Relaxed structures from a DFT study of interstitial H near the interface of SiO2 on the polar faces of 4H-SiC (model 3)

They can include metastable forms and reference structures, such as a clean host or a free molecule. Learned potentials proposed many of the starting structures, and made any amorphous part.

A periodic cell (C91H9O62Si119, charge -1), relaxed in r2SCAN:
281
Lattice="11.0972 0 0 -0.4268 11.089 0 -0.2774 0.1456 26.3739" pbc="T T T"
C 5.718 9.457 0.517
H 4.927 10.22 0.531
C 4.117 4.515 0.604
C 3.293 7.489 0.569
C 0.031 0.076 0.741
C 8.027 0.773 0.652
C 5.032 1.582 0.686
C 1.923 2.227 0.706
C 10.117 3.018 0.726
C 7.138 3.742 0.675
C 1.153 5.235 0.74
C 9.304 5.957 0.792
C 6.34 6.665 0.751
C 0.348 8.167 0.78
C 8.556 8.959 0.811
C 2.34 10.367 0.782
Si 9.771 1.262 1.261
Si 6.733 2.008 1.304
Si 3.682 2.762 1.256
Si 0.71 3.516 1.328
Si 8.843 4.238 1.321
Si 5.852 4.957 1.299
Si 2.868 5.751 1.255
Si 8.044 7.193 1.341
Si 5.041 7.9 1.269
Si 7.224 10.16 1.344
Si -0.103 6.463 1.362
Si 2.042 8.651 1.358
Si 10.263 9.463 1.386
Si 4.104 0.277 1.604
Si 1.701 0.599 1.639
C 9.709 1.287 3.192
C 6.714 2.021 3.197
C 3.722 2.832 3.191
C 0.741 3.509 3.226
C 8.849 4.24 3.216
C 5.864 4.982 3.19
C 2.877 5.753 3.17
C -0.099 6.468 3.248
C 8.018 7.217 3.227
C 5.016 7.939 3.174
C 2.044 8.684 3.249
C 7.172 10.161 3.22
C 10.175 9.425 3.269
C 4.201 10.866 3.308
C 1.545 0.548 3.436
Si 3.307 1.071 3.79
Si 8.425 2.511 3.828
Si 5.424 3.269 3.823
Si 2.455 4.027 3.832
Si 7.574 5.479 3.829
Si 4.584 6.216 3.814
Si 6.721 8.437 3.832
Si 6.312 0.29 3.853
Si 0.287 1.8 3.905
Si 10.562 4.743 3.852
Si 1.61 6.963 3.857
Si 9.724 7.704 3.867
Si 3.754 9.164 3.861
Si 0.756 9.902 3.936
Si 8.882 10.657 3.854
C 6.307 0.301 5.75
C 8.43 2.519 5.734
C 5.44 3.26 5.727
C 2.45 4.015 5.739
C 7.573 5.481 5.732
C 4.584 6.221 5.722
C 6.718 8.434 5.735
C 3.311 1.062 5.755
C 0.307 1.804 5.791
C 10.565 4.749 5.753
C 1.607 6.96 5.758
C 9.716 7.702 5.765
C 3.736 9.17 5.761
C 0.759 9.904 5.817
C 8.867 10.652 5.757
Si 6.72 2.027 6.35
Si 5.861 4.987 6.343
Si 1.612 0.567 6.388
Si 9.707 1.292 6.377
Si 3.729 2.772 6.356
Si 0.75 3.524 6.383
Si 8.858 4.249 6.35
Si 2.883 5.729 6.368
Si -0.099 6.473 6.38
Si 8.004 7.206 6.359
Si 5.011 7.941 6.365
Si 2.038 8.676 6.405
Si 10.143 9.422 6.403
Si 7.154 10.155 6.365
Si 4.155 10.911 6.357
C 6.718 2.024 8.239
C 8.867 4.252 8.239
C 5.86 4.991 8.237
C 1.598 0.559 8.297
C 9.71 1.284 8.261
C 3.729 2.78 8.251
C 0.756 3.52 8.279
C 2.88 5.731 8.267
C -0.093 6.48 8.278
C 8.011 7.207 8.251
C 5.009 7.936 8.261
C 2.032 8.679 8.301
C 10.141 9.424 8.302
C 7.155 10.143 8.259
C 4.158 10.897 8.258
Si 7.152 3.757 8.835
Si 10.986 0.062 8.926
Si 8.004 0.786 8.861
Si 4.997 1.541 8.866
Si 2.037 2.287 8.913
Si 10.142 3.007 8.873
Si 4.149 4.493 8.884
Si 1.178 5.245 8.91
Si 9.296 5.983 8.877
Si 6.305 6.716 8.866
Si 3.304 7.444 8.919
Si 0.326 8.201 8.941
Si 8.44 8.919 8.916
Si 5.439 9.664 8.877
Si 2.453 10.409 8.909
C 7.998 0.773 10.738
C 7.157 3.759 10.703
C 10.978 0.068 10.844
C 4.99 1.539 10.757
C 2.04 2.292 10.83
C 10.143 2.996 10.758
C 4.142 4.495 10.784
C 1.172 5.246 10.817
C 9.314 5.987 10.769
C 6.314 6.718 10.75
C 3.296 7.437 10.836
C 8.451 8.908 10.837
C 5.438 9.654 10.769
C 2.45 10.41 10.812
C 0.332 8.214 10.869
Si 6.717 2.025 11.283
Si 8.876 4.25 11.312
Si 5.871 4.989 11.309
Si 1.602 0.563 11.438
Si 9.662 1.296 11.426
Si 0.736 3.519 11.412
Si 8.02 7.163 11.437
Si 5.02 7.924 11.391
Si 7.15 10.141 11.386
Si 4.166 10.895 11.388
Si 3.756 2.783 11.464
Si 2.869 5.707 11.475
Si -0.09 6.483 11.464
Si 2.046 8.702 11.491
Si 10.145 9.441 11.514
C 6.713 2.004 13.097
C 8.903 4.261 13.137
C 5.854 4.993 13.128
C 1.603 0.594 13.326
C 0.706 3.524 13.298
C 5.025 7.888 13.269
C 7.136 10.116 13.264
C 4.186 10.889 13.276
C 9.61 1.306 13.357
C 2.864 5.683 13.442
C -0.065 6.494 13.39
C 8.025 7.117 13.37
C 2.078 8.728 13.434
C 3.789 2.788 13.452
C 10.152 9.466 13.484
Si 6.318 0.339 13.77
Si 0.237 1.8 13.845
Si 6.737 8.359 13.848
Si 3.358 1.031 13.918
Si 8.281 2.66 13.863
Si 5.644 3.307 13.894
Si 10.511 4.765 13.889
Si 7.534 5.272 13.886
Si 4.631 6.146 13.867
Si 2.386 3.92 14.045
Si 1.649 7.002 14.039
Si 9.713 7.69 14.021
Si 3.851 9.168 13.965
Si 8.774 10.667 13.999
Si 0.804 9.999 14.071
C 7.161 3.734 15.115
O 6.432 0.552 15.389
O 3.422 0.852 15.544
O 0.093 1.865 15.461
O 10.212 4.827 15.524
O 4.857 5.947 15.481
H 9.699 7.656 15.505
O 6.699 8.26 15.476
O 4.219 9.149 15.603
O 8.451 10.679 15.636
O 2.049 3.64 15.684
O 1.778 7.197 15.68
O 1.014 10.247 15.721
H 7.169 3.727 16.2
Si 7.1 11.104 16.449
Si 1.016 2.646 16.526
Si 5.542 8.75 16.498
Si 2.403 0.169 16.596
Si 10.517 4.88 17.107
Si 4.717 6.046 17.078
Si 1.873 6.749 17.232
O 1.708 1.446 17.346
O 6.293 9.955 17.286
O 7.899 1.212 17.448
O 0.004 3.425 17.521
O 0.597 5.866 17.508
O 3.183 5.859 17.495
O 5.205 7.537 17.515
O 5.529 4.866 17.803
O 2.739 10.53 17.807
O 9.329 5.491 18.028
O 1.845 7.847 18.418
Si 7.611 1.66 18.951
O 7.064 3.179 19.013
Si 5.747 4.099 19.208
Si 9.649 6.263 19.449
O 10.526 7.646 19.421
Si 2.611 10.52 19.421
O 4.492 3.161 19.618
O 6.533 0.677 19.674
Si 0.929 8.213 19.72
O 9.014 1.57 19.752
O 1.184 9.824 19.835
O 3.864 9.597 19.898
O 8.202 6.665 20.02
O 3.099 0.925 20.06
O 10.457 5.166 20.344
O 6.001 5.208 20.351
O 5.916 7.857 20.518
Si 3.875 2.172 20.759
Si 6.802 6.537 20.806
Si 4.801 8.916 21.031
O 1.371 7.613 21.167
Si 6.299 0.591 21.292
Si 9.081 1.658 21.361
O 5.055 1.541 21.673
O 2.954 3.042 21.747
O 5.596 10.15 21.737
O 9.444 3.159 21.78
Si 10.389 4.461 21.8
O 10.152 0.628 21.97
O 7.63 1.218 21.957
O 3.83 8.107 22.021
O 2.799 5.685 22.081
Si 2.483 7.263 22.297
O 0.722 4.1 22.423
O 7.149 6.352 22.377
Si 2.32 4.237 22.628
O 9.672 5.511 22.768
O 8.858 9.592 23.232
Si 8.295 5.952 23.44
Si 9.541 11.05 23.428
O 2.034 7.597 23.85
O -0.098 11.071 24.097
O 2.724 4.179 24.204
O 8.757 7.229 24.3
O 6.529 8.544 24.273
O 9.025 0.807 24.419
Si 8.136 8.691 24.366
O 7.791 4.87 24.495
O 7.125 2.396 24.65
O 5.29 4.128 24.61
O 4.024 9.075 24.629
O 6.006 11.041 24.602
O 4.09 6.394 24.732
Si 3.196 7.728 25.04
Si 3.928 4.818 25.121
Si 5.507 9.557 25.052
Si 7.597 0.957 25.171
Si 6.763 3.845 25.202
Si 0.806 0.422 25.575
O 1.323 2.005 25.667
O 1.731 10.558 25.741
O 8.483 9.407 25.761
H 4.727 1.586 25.975
H 9.874 3.192 26.001
H 0.819 5.374 26.015
H 6.083 6.816 26.029
H 9.061 6.118 26.078
H 0.073 8.324 26.056

A periodic cell (C91H9O62Si119, net moment 1 μB), relaxed in r2SCAN:
281
Lattice="11.0972 0 0 -0.4268 11.089 0 -0.2774 0.1456 26.3739" pbc="T T T"
C 4.119 4.481 0.612
C 3.271 7.459 0.584
C 5.496 9.702 0.614
C 0.042 0.051 0.744
C 8.078 0.834 0.696
C 5.052 1.546 0.709
C 1.981 2.154 0.731
C 10.148 3.02 0.735
C 7.139 3.78 0.679
C 1.167 5.212 0.741
C 6.308 6.726 0.724
C 9.303 5.981 0.764
C 0.333 8.179 0.769
C 8.497 8.996 0.778
C 2.437 10.435 0.815
Si 5.021 7.989 1.233
Si 9.781 1.28 1.309
Si 6.76 2.047 1.31
Si 3.738 2.756 1.251
Si 8.85 4.259 1.309
Si 5.85 5.002 1.287
Si 2.875 5.735 1.277
Si 8.018 7.221 1.311
Si 7.154 10.209 1.314
Si 4.22 10.9 1.273
Si 0.725 3.505 1.35
Si -0.106 6.459 1.354
Si 2.028 8.639 1.357
Si 10.207 9.443 1.39
Si 1.599 0.529 1.635
C 9.746 1.284 3.217
C 6.736 2.032 3.201
C 3.725 2.762 3.171
C 0.76 3.498 3.231
C 8.863 4.246 3.206
C 5.862 4.991 3.182
C 2.889 5.731 3.182
C -0.092 6.464 3.238
C 8.018 7.223 3.207
C 5.014 7.956 3.163
C 2.043 8.675 3.242
C 7.168 10.174 3.212
C 4.171 10.9 3.196
C 10.176 9.429 3.269
C 1.618 0.545 3.414
Si 6.307 0.304 3.838
Si 8.444 2.519 3.839
Si 5.445 3.266 3.817
Si 2.469 4.007 3.837
Si 7.578 5.486 3.825
Si 4.592 6.233 3.815
Si 6.723 8.445 3.824
Si 3.754 9.177 3.845
Si 3.353 1.05 3.888
Si 0.317 1.797 3.922
Si 10.568 4.743 3.857
Si 1.615 6.947 3.864
Si 9.722 7.699 3.866
Si 0.765 9.884 3.942
Si 8.874 10.655 3.864
C 6.306 0.298 5.736
C 8.443 2.518 5.735
C 5.447 3.262 5.717
C 2.468 4.004 5.736
C 10.579 4.743 5.75
C 7.583 5.48 5.725
C 4.593 6.224 5.719
C 6.726 8.433 5.728
C 3.743 9.177 5.746
C 3.333 1.048 5.773
C 0.329 1.792 5.793
C 1.615 6.956 5.756
C 9.723 7.698 5.76
C 0.764 9.903 5.814
C 8.872 10.65 5.759
Si 6.728 2.025 6.349
Si 5.87 4.99 6.345
Si 1.618 0.554 6.41
Si 9.717 1.286 6.386
Si 3.748 2.777 6.372
Si 0.764 3.519 6.391
Si 8.868 4.249 6.356
Si 2.895 5.727 6.372
Si -0.091 6.47 6.386
Si 8.01 7.205 6.361
Si 5.02 7.942 6.365
Si 2.048 8.673 6.408
Si 10.146 9.417 6.411
Si 7.16 10.151 6.367
Si 4.178 10.896 6.381
C 6.725 2.02 8.232
C 8.876 4.251 8.238
C 5.867 4.988 8.233
C 8.017 7.205 8.248
C 1.61 0.555 8.301
C 9.72 1.281 8.26
C 3.738 2.774 8.253
C 0.766 3.516 8.277
C 2.888 5.727 8.264
C -0.086 6.478 8.277
C 5.015 7.936 8.256
C 2.04 8.677 8.297
C 10.149 9.421 8.302
C 7.161 10.142 8.256
C 4.167 10.893 8.264
Si 7.159 3.755 8.837
Si 10.993 0.058 8.936
Si 8.011 0.783 8.866
Si 5.008 1.537 8.876
Si 2.045 2.284 8.925
Si 10.15 3.005 8.88
Si 4.157 4.491 8.89
Si 1.185 5.242 8.916
Si 9.303 5.982 8.883
Si 6.312 6.715 8.869
Si 3.312 7.441 8.923
Si 0.334 8.198 8.948
Si 8.446 8.917 8.922
Si 5.449 9.659 8.887
Si 2.463 10.403 8.922
C 8.005 0.77 10.739
C 7.163 3.755 10.701
C 6.319 6.716 10.747
C -0.112 0.065 10.846
C 4.996 1.535 10.76
C 2.046 2.29 10.832
C 10.15 2.993 10.758
C 4.147 4.49 10.784
C 1.177 5.243 10.815
C 9.319 5.984 10.768
C 3.301 7.435 10.833
C 8.457 8.906 10.837
C 5.445 9.651 10.772
C 2.458 10.407 10.816
C 0.338 8.211 10.87
Si 6.724 2.022 11.292
Si 8.881 4.248 11.317
Si 5.876 4.986 11.312
Si 1.608 0.56 11.448
Si 9.668 1.293 11.435
Si 0.74 3.518 11.42
Si 8.025 7.16 11.441
Si 5.025 7.92 11.396
Si 7.156 10.139 11.396
Si 4.174 10.892 11.4
Si 3.763 2.78 11.475
Si 2.873 5.704 11.479
Si -0.086 6.479 11.472
Si 2.052 8.698 11.499
Si 10.15 9.438 11.523
C 6.717 2 13.102
C 8.906 4.258 13.138
C 5.858 4.99 13.127
C 1.608 0.592 13.33
C 0.709 3.522 13.3
C 5.029 7.885 13.268
C 7.141 10.113 13.271
C 4.193 10.886 13.284
C 9.615 1.303 13.361
C 2.864 5.681 13.437
C -0.063 6.49 13.393
C 8.029 7.114 13.368
C 2.082 8.726 13.434
C 3.793 2.784 13.456
C 10.155 9.464 13.486
Si 6.325 0.337 13.786
Si 3.363 1.026 13.93
Si 0.241 1.799 13.853
Si 8.285 2.658 13.869
Si 5.649 3.305 13.899
Si 10.512 4.762 13.9
Si 7.537 5.269 13.889
Si 4.631 6.143 13.864
Si 6.741 8.354 13.853
Si 2.39 3.919 14.05
Si 1.651 7.001 14.044
Si 9.715 7.687 14.025
Si 3.856 9.162 13.974
Si 8.778 10.665 14.012
Si 0.807 9.996 14.077
C 7.165 3.733 15.117
O 6.446 0.556 15.402
O 0.095 1.871 15.465
O 10.2 4.819 15.53
O 4.841 5.94 15.473
H 9.699 7.653 15.508
O 6.704 8.244 15.477
O 3.425 0.837 15.552
O 4.226 9.135 15.607
O 8.454 10.68 15.646
O 2.054 3.64 15.683
O 1.774 7.206 15.679
O 1.009 10.246 15.722
H 7.168 3.727 16.203
Si 1.02 2.65 16.533
Si 5.547 8.729 16.506
Si 7.104 11.097 16.472
Si 2.398 0.163 16.608
Si 10.505 4.876 17.118
Si 4.697 6.026 17.07
Si 1.855 6.759 17.235
O 1.711 1.448 17.347
O 6.293 9.938 17.289
O 7.901 1.186 17.493
O 0.013 3.43 17.528
O 0.572 5.883 17.494
O 3.162 5.865 17.491
O 5.213 7.507 17.512
O 5.478 4.806 17.759
O 2.709 10.514 17.825
O 9.318 5.461 18.053
O 1.82 7.848 18.428
Si 7.589 1.65 18.991
O 6.993 3.151 19.026
Si 5.681 4.08 19.19
O 10.491 7.642 19.417
Si 2.565 10.508 19.441
Si 9.591 6.275 19.462
O 4.418 3.167 19.633
O 6.54 0.644 19.724
Si 0.895 8.198 19.729
O 8.988 1.629 19.806
O 3.81 9.594 19.933
O 1.139 9.809 19.854
O 8.128 6.708 19.963
O 3.061 0.911 20.077
O 5.923 5.241 20.28
O 10.352 5.218 20.438
O 5.854 7.895 20.503
Si 6.727 6.561 20.746
Si 3.827 2.162 20.773
Si 4.74 8.922 21.072
O 1.335 7.573 21.168
Si 6.276 0.588 21.339
Si 9.047 1.714 21.415
O 5.039 1.57 21.675
O 2.856 2.988 21.761
O 5.517 10.16 21.8
O 9.333 3.227 21.861
Si 10.286 4.525 21.897
O 10.188 0.748 22.023
O 7.62 1.199 22.013
O 3.778 8.074 22.045
O 2.779 5.625 22.064
O 7.056 6.344 22.309
Si 2.445 7.2 22.294
O 0.637 4.139 22.484
Si 2.248 4.204 22.628
O 9.582 5.562 22.899
O 8.677 9.801 23.271
Si 8.165 6.089 23.441
Si 9.571 11.127 23.457
O 1.982 7.432 23.864
O -0.036 10.95 24.09
O 2.67 4.114 24.21
O 8.525 7.437 24.208
O 6.277 8.71 24.444
Si 7.869 8.901 24.374
O 9.334 1.022 24.564
O 5.236 3.939 24.647
O 7.599 5.084 24.554
O 6.514 11.014 24.623
O 7.347 2.512 24.672
O 3.893 8.95 24.697
H 4.291 11.117 24.68
O 4.086 6.281 24.753
Si 3.165 7.603 25.033
Si 5.194 9.961 25.005
Si 3.901 4.715 25.103
Si 7.837 1.08 25.21
Si 6.756 3.888 25.199
Si 0.801 0.379 25.551
O 1.404 1.95 25.724
O 8.527 9.433 25.771
O 1.785 10.616 25.815
H 4.776 1.658 25.984
H 9.911 3.171 26.011
H 0.842 5.345 26.016
H 9.055 6.15 26.047
H 6.057 6.889 26.001
H 0.039 8.33 26.044

A periodic cell (C91H9O62Si119, net moment 1 μB), relaxed in r2SCAN:
281
Lattice="11.0972 0 0 -0.4268 11.089 0 -0.2774 0.1456 26.3739" pbc="T T T"
C 4.11 4.482 0.609
C 3.268 7.477 0.6
C 0.025 0.058 0.715
C 8.021 0.767 0.683
C 5.007 1.519 0.735
C 10.117 3.012 0.735
C 7.127 3.753 0.68
C 1.14 5.218 0.748
C 1.95 2.191 0.782
C 9.275 5.966 0.799
C 6.288 6.725 0.755
C 0.317 8.169 0.769
C 8.447 8.975 0.785
C 5.452 9.687 0.917
C 2.4 10.417 0.871
Si 9.757 1.262 1.273
Si 6.725 2.014 1.315
Si 3.705 2.75 1.264
Si 8.834 4.239 1.327
Si 5.839 4.982 1.295
Si 2.854 5.733 1.268
Si 8.001 7.205 1.344
Si 4.992 7.949 1.343
Si 10.194 9.444 1.35
Si 0.711 3.499 1.351
Si -0.123 6.455 1.364
Si 2.013 8.657 1.367
Si 7.152 10.185 1.43
Si 4.15 10.908 1.387
Si 1.599 0.541 1.63
C 9.715 1.275 3.203
C 6.712 2.018 3.209
C 3.705 2.762 3.188
C 0.73 3.501 3.242
C 8.839 4.236 3.222
C 5.844 4.98 3.193
C 2.869 5.727 3.183
C -0.114 6.461 3.249
C 7.995 7.216 3.233
C 4.988 7.931 3.236
C 10.147 9.424 3.249
C 2.021 8.665 3.26
C 7.158 10.168 3.29
C 4.133 10.905 3.273
C 1.588 0.544 3.42
Si 8.424 2.507 3.843
Si 5.423 3.255 3.828
Si 2.442 4.003 3.84
Si 7.559 5.474 3.841
Si 4.567 6.21 3.847
Si 6.284 0.301 3.88
Si 3.314 1.056 3.921
Si 0.29 1.795 3.915
Si 10.547 4.739 3.866
Si 1.594 6.943 3.872
Si 9.706 7.697 3.872
Si 6.706 8.431 3.869
Si 3.721 9.167 3.886
Si 0.741 9.882 3.936
Si 8.868 10.653 3.885
C 8.423 2.511 5.744
C 5.429 3.256 5.731
C 2.446 4.002 5.745
C 7.562 5.475 5.74
C 4.572 6.211 5.744
C 6.287 0.296 5.768
C 3.305 1.05 5.799
C 0.304 1.79 5.795
C 10.556 4.742 5.761
C 1.597 6.95 5.768
C 9.705 7.697 5.769
C 6.707 8.426 5.761
C 3.722 9.171 5.777
C 0.742 9.899 5.816
C 8.861 10.648 5.777
Si 1.59 0.552 6.417
Si 9.699 1.285 6.395
Si 6.71 2.024 6.365
Si 3.726 2.778 6.384
Si 0.742 3.516 6.394
Si 8.849 4.243 6.364
Si 5.852 4.982 6.361
Si 2.872 5.721 6.386
Si -0.111 6.466 6.393
Si 7.995 7.199 6.376
Si 4.999 7.933 6.385
Si 2.023 8.669 6.418
Si 10.13 9.414 6.42
Si 7.145 10.149 6.384
Si 4.154 10.895 6.399
C 6.709 2.022 8.247
C 8.859 4.249 8.248
C 5.852 4.986 8.248
C 1.59 0.553 8.309
C 9.703 1.281 8.27
C 3.722 2.776 8.265
C 0.748 3.514 8.284
C 2.87 5.726 8.277
C -0.103 6.476 8.286
C 8.003 7.202 8.261
C 4.998 7.933 8.273
C 2.021 8.676 8.308
C 10.133 9.418 8.312
C 7.146 10.141 8.271
C 4.149 10.893 8.28
Si 7.145 3.755 8.849
Si 10.975 0.057 8.941
Si 7.996 0.783 8.874
Si 4.992 1.539 8.885
Si 2.028 2.284 8.928
Si 10.134 3.004 8.886
Si 4.141 4.492 8.9
Si 1.168 5.24 8.922
Si 9.288 5.979 8.891
Si 6.297 6.713 8.88
Si 3.294 7.44 8.933
Si 8.432 8.914 8.929
Si 5.433 9.658 8.895
Si 2.444 10.403 8.928
Si 0.318 8.195 8.954
C 7.991 0.772 10.746
C 7.151 3.758 10.713
C 4.983 1.539 10.768
C 2.033 2.291 10.837
C 10.137 2.995 10.766
C 4.135 4.494 10.794
C 1.165 5.244 10.823
C 9.307 5.985 10.778
C 6.307 6.717 10.759
C 3.288 7.436 10.843
C 8.444 8.906 10.842
C 5.431 9.653 10.779
C 2.444 10.409 10.823
C 10.971 0.066 10.85
C 0.327 8.21 10.873
Si 6.711 2.026 11.296
Si 8.869 4.249 11.324
Si 5.864 4.989 11.321
Si 1.594 0.563 11.447
Si 9.655 1.295 11.436
Si 0.728 3.519 11.423
Si 8.013 7.161 11.448
Si 5.013 7.924 11.401
Si 7.143 10.14 11.394
Si 4.162 10.896 11.402
Si 3.749 2.784 11.478
Si 2.86 5.706 11.486
Si -0.097 6.481 11.474
Si 2.039 8.7 11.503
Si 10.14 9.437 11.518
C 6.707 2.007 13.107
C 8.898 4.261 13.147
C 5.847 4.995 13.138
C 1.597 0.596 13.329
C 0.7 3.525 13.304
C 5.019 7.893 13.275
C 7.132 10.116 13.266
C 4.185 10.894 13.287
C 9.604 1.304 13.362
C 2.856 5.685 13.447
C -0.07 6.494 13.395
C 8.019 7.117 13.377
C 2.074 8.73 13.44
C 3.782 2.791 13.459
C 10.15 9.461 13.474
Si 6.321 0.342 13.783
Si 3.351 1.034 13.922
Si 0.23 1.802 13.852
Si 8.275 2.661 13.874
Si 5.638 3.309 13.904
Si 10.506 4.767 13.897
Si 7.528 5.274 13.896
Si 4.623 6.153 13.869
Si 6.732 8.361 13.854
Si 1.643 7.005 14.046
Si 9.708 7.69 14.026
Si 3.848 9.174 13.974
Si 8.778 10.657 13.99
Si 2.379 3.923 14.054
Si 0.795 10 14.068
C 7.156 3.737 15.123
O 6.47 0.559 15.4
O 3.407 0.856 15.546
O 0.081 1.873 15.466
O 10.209 4.837 15.53
O 4.845 5.974 15.481
H 9.698 7.665 15.509
O 6.696 8.267 15.482
O 4.223 9.172 15.608
O 8.477 10.63 15.624
O 2.04 3.646 15.691
O 1.769 7.203 15.686
O 0.988 10.253 15.715
H 7.166 3.733 16.208
Si 7.148 11.096 16.444
Si 1.003 2.653 16.532
Si 5.546 8.774 16.504
Si 2.376 0.175 16.587
Si 10.514 4.888 17.113
Si 4.707 6.076 17.075
Si 1.866 6.757 17.238
O 1.692 1.45 17.349
O 6.317 9.971 17.292
O 8.044 1.207 17.401
O -0.008 3.431 17.528
O 0.595 5.87 17.52
O 3.179 5.873 17.502
O 5.192 7.566 17.519
O 5.529 4.895 17.779
O 2.702 10.517 17.788
O 9.328 5.502 18.034
O 1.839 7.855 18.425
Si 7.72 1.729 18.869
O 7.134 3.229 18.868
Si 5.781 4.073 19.139
Si 2.581 10.52 19.397
O 4.552 3.098 19.545
Si 9.647 6.265 19.456
O 10.533 7.641 19.46
O 6.601 0.768 19.55
O 9.078 1.673 19.75
Si 0.937 8.211 19.735
O 3.846 9.587 19.837
O 1.17 9.824 19.851
O 3.076 0.925 20.032
O 8.197 6.67 20.016
O 6.034 5.117 20.338
O 10.433 5.167 20.365
O 5.858 7.738 20.436
Si 3.897 2.156 20.702
Si 6.797 6.467 20.778
Si 4.83 8.888 20.899
Si 6.358 0.612 21.143
O 1.429 7.619 21.175
Si 9.111 1.703 21.363
O 5.775 10.113 21.451
O 5.068 1.462 21.592
O 3.018 3.074 21.695
Si 10.404 4.501 21.836
O 7.643 1.235 21.9
O 9.472 3.184 21.861
O 10.162 0.65 21.973
O 3.886 8.189 22.021
O 2.894 5.717 22.094
O 7.136 6.269 22.347
Si 2.552 7.293 22.298
O 0.773 4.161 22.392
Si 2.374 4.26 22.588
O 9.699 5.56 22.817
O 9.015 9.559 23.265
Si 8.271 5.937 23.44
Si 9.597 11.056 23.426
O 6.515 8.704 23.745
O 2.119 7.622 23.857
Si 5.271 9.772 23.9
O -0.029 11.137 24.081
O 2.745 4.151 24.174
O 8.578 7.234 24.338
Si 8.042 8.733 24.267
O 9.043 0.752 24.435
O 7.806 4.821 24.482
O 5.297 4.064 24.619
O 7.163 2.357 24.692
O 5.997 11.023 24.668
O 4.113 6.344 24.769
O 4.158 8.994 24.807
Si 3.936 4.765 25.114
Si 3.247 7.688 25.086
Si 7.618 0.905 25.199
Si 6.78 3.813 25.203
Si 0.866 0.439 25.564
O 1.38 2.012 25.726
O 8.18 9.406 25.725
O 1.785 10.591 25.803
H 4.72 1.599 26.011
H 9.877 3.188 26.011
H 0.81 5.349 26.023
H 6.017 6.897 26.032
H 0.06 8.305 26.044
H 9.026 6.128 26.084
H 5.199 9.89 26.22
